Computed values

Q: What does r²SCAN with half a core hole give for an O atom (of a hydroxyl; neighbours In at 2.06 Å (which has 5 O), In at 2.10 Å (6 O); H at 0.988 Å; 0.99 Å from the defect) at interstitial H (charge +1; as a hydroxyl; nearest metals In at 2.6 Å, In at 2.6 Å, Ga at 2.8 Å, Zn at 3.1 Å and In at 3.1 Å) in amorphous InGaZnO4 of low density (5.53 g/cm³) (1 eV broadening, energy scale calibrated to ZnO's measured peak) (remark: such values missed their lab check; a learned potential made the glass; includes a lasting rearrangement of the glass)?
A: The onset of the O K-edge absorption (where the cross-section reaches 0.25 Mb) is 532.97 eV, the centroid of the O K-edge absorption (over 528 to 548 eV) is 540.16 eV, the peak energy of the O K-edge absorption (1st of 3 peaks) is 535.3 eV, the peak energy of the O K-edge absorption (2nd of 3 peaks) is 540.7 eV and the peak energy of the O K-edge absorption (3rd of 3 peaks) is 546.5 eV.